Within DFT-r2SCAN, VIr₂Zn₂ (Cmmm, no. 65) is found to have a max. atomic-sphere spin moment m_s of 0.60 μB. K₂Mg₃GeAs₄ (C222, no. 21) was studied in r2SCAN+rVV10, where its Ge quadrupolar coupling constant C_Q (absolute value) equals 4.26 MHz, its highest zero-field quadrupole resonance frequency of the Ge nuclei equals 0.711 MHz, its V_zz(As) equals 21.7 ×10²¹ V/m², its (V_xx − V_yy)/V_zz at the As site equals 0.29, its As quadrupolar coupling constant C_Q (absolute value) equals 163 MHz and its highest zero-field quadrupole resonance frequency of the As nuclei equals 82.6 MHz. Within DFT-r2SCAN, Rh₆PtSn (C2/m, no. 12) is found to have a density of states at the Fermi level of 1.39 per eV per atom. Within DFT-r2SCAN, Au5Al2Sn2 (P-1) is found to have a lightness (L*) of 87, a CIE 1976 a* coordinate of 0.00, a b* of 2 and a CIELAB chroma of 2.